GaAl2As3 [Immm]
functional: DFT-LDA
bulk modulus K: 89 GPa

quartz (SiO2) [P3221], (0001)-oriented surface, film 7.3 angstroms in thickness
functional: WC
remark: doubtful: it includes the strain energy of another functional's geometry
γ_surf: 2.4 J m-2
experiment: SiO2 (quartz, P3121): mean surface energy = 0.78 J/m² (powder)

AgAuSn [I4mm], (100) surface, 5.5 Å film
functional: PET-OMat-S (machine-learned potential)
γ_surf: 0.6 J m-2

(0 0 1)-oriented ScGaO3 surface [Pnma], film 7.5 angstroms in thickness
functional: DFT-LDA
electron affinity: 4.2 eV

Sn3Si5Ge4 [P31m]
functional: optB88-vdW
density of states N(E) averaged over approximately E_F ± 0.4 eV: 0.090 states/eV per atom

MnP-type PtGe [Pnma], (010) surface, 3.7 Å film
functional: DFT (PBE)
γ_surf: 0.7 J m-2

Hf3ZnN [Cmcm], neutral Zn interstitial, 30-atom cell, from the pure elements
functional: r2SCAN meta-GGA
formation energy: 3.1 eV

WMoSe4 [Pmma]
functional: r2SCAN+rVV10
remark: doubtful: it includes the strain energy of another functional's geometry
ΔH_f: -0.7 eV per atom

Pb4MoWO10 [Cm]
functional: SevenNet-0 (machine-learned potential)
ω_max(Γ) of the simulation cell: 880.4 cm-1
Pb2MoO5–Pb2WO5 mixing energy (C2/m endmembers as reference): -0.034 meV atom⁻¹

TaMo2S5Se [Cm], isolated sheet, layer count 2
functional: optB88-vdW
calculated energy band gap: 0.0 eV

Ba4In2S5Te2 [P4/mbm], neutral V_{In} center, 26 atoms/cell
functional: DFT (PBE)
total spin magnetic moment of the cell: 2.931 Bohr magnetons
largest local magnetic moment (spin contribution): 0.283 Bohr magnetons

(0 0 1)-oriented monoclinic NiP2 surface, film 12.1 angstroms in thickness
functional: SevenNet-l3i5 (machine-learned potential)
γ_surf: 1.0 J m-2